* SrPb3Se4 in Pm-3m, no. 221, temperature: 900, bands: hse06, carriers: electrons, doping: 19: perturbation theory (r²SCAN) ion-clamped dielectric constant passed to AMSET 13.5
* ordered Cd0.5Zn0.5Sb in Pca2_1, no. 29, temperature: 600, bands: hse06, carriers: electrons, doping: 19: perturbation theory (r²SCAN) ion-clamped dielectric constant passed to AMSET 21.3
* ScSbTe3 in Fddd, no. 70, temperature: 600, bands: hse06, carriers: holes, doping: 19: perturbation theory (r²SCAN) ion-clamped dielectric constant passed to AMSET 14.7
* Ag2MgSiSe4 in I-42m, no. 121: perturbation theory (r²SCAN) ion-clamped dielectric constant passed to AMSET 6.3
* AgAuAs2Te2 in C2, no. 5: perturbation theory (r²SCAN) ion-clamped dielectric constant passed to AMSET 23.9
* Ba2GeAs2P2 in I2_12_12_1, no. 24, temperature: 600, bands: hse06, carriers: electrons, doping: 19: perturbation theory (r²SCAN) ion-clamped dielectric constant passed to AMSET 9.9
* AuAsTe in C2/c, no. 15, temperature: 300, bands: hse06, carriers: holes, doping: 19: perturbation theory (r²SCAN) ion-clamped dielectric constant passed to AMSET 30.2
* ordered Mg0.2Cd0.8Te in I-4m2, no. 119: perturbation theory (r²SCAN) ion-clamped dielectric constant passed to AMSET 6.9
* ordered ZnAs0.5P0.5 in Pca2_1, no. 29, temperature: 600, bands: hse06, carriers: electrons, doping: 19: perturbation theory (r²SCAN) ion-clamped dielectric constant passed to AMSET 14.8
* AgCu2TaSe4 in P-42m, no. 111, temperature: 600, bands: hse06, carriers: holes, doping: 19: perturbation theory (r²SCAN) ion-clamped dielectric constant passed to AMSET 6.0
* stannite-type Cu2ZnSiTe4, temperature: 600, bands: hse06, carriers: holes, doping: 19: perturbation theory (r²SCAN) ion-clamped dielectric constant passed to AMSET 11.1
* ordered GeTe0.75S0.25 in R-3m, no. 166, temperature: 600, bands: hse06, carriers: electrons, doping: 19: perturbation theory (r²SCAN) ion-clamped dielectric constant passed to AMSET 21.6
* ordered SnSe0.2S0.8 in Cmc2_1, no. 36, temperature: 600, bands: hse06, carriers: holes, doping: 19: perturbation theory (r²SCAN) ion-clamped dielectric constant passed to AMSET 10.8
* CuAgAsP3 in P2_1/c, no. 14: perturbation theory (r²SCAN) ion-clamped dielectric constant passed to AMSET 15.1
* IrSbS3 in Pnma, no. 62, temperature: 600, bands: hse06, carriers: electrons, doping: 19: perturbation theory (r²SCAN) ion-clamped dielectric constant passed to AMSET 13.6
* Mg3AsP in P3m1, no. 156, temperature: 900, bands: hse06, carriers: electrons, doping: 19: perturbation theory (r²SCAN) ion-clamped dielectric constant passed to AMSET 8.3
* Pb3Ge10Te10S3 in R3, no. 146, temperature: 300, bands: hse06, carriers: holes, doping: 19: perturbation theory (r²SCAN) ion-clamped dielectric constant passed to AMSET 24.9
* Se8S in C2, no. 5: perturbation theory (r²SCAN) ion-clamped dielectric constant passed to AMSET 9.8
* digallium pentatelluride in C2/m, no. 12, temperature: 600, bands: hse06, carriers: holes, doping: 19: perturbation theory (r²SCAN) ion-clamped dielectric constant passed to AMSET 12.2
* NaInSb2 in P-421m, temperature: 600, bands: hse06, carriers: electrons, doping: 19: perturbation theory (r²SCAN) ion-clamped dielectric constant passed to AMSET 14.2
* SrCaPbSe3 in I4mm, no. 107, temperature: 600, bands: hse06, carriers: electrons, doping: 19: perturbation theory (r²SCAN) ion-clamped dielectric constant passed to AMSET 7.9
* germanium(IV) oxide in Pa-3, no. 205, temperature: 300, bands: hse06, carriers: electrons, doping: 19: perturbation theory (r²SCAN) ion-clamped dielectric constant passed to AMSET 4.9
* platinous iodide in R-3, no. 148: perturbation theory (r²SCAN) ion-clamped dielectric constant passed to AMSET 6.8
* indium(II) telluride in P6_3/mmc, no. 194, temperature: 600, bands: hse06, carriers: holes, doping: 19: perturbation theory (r²SCAN) ion-clamped dielectric constant passed to AMSET 8.3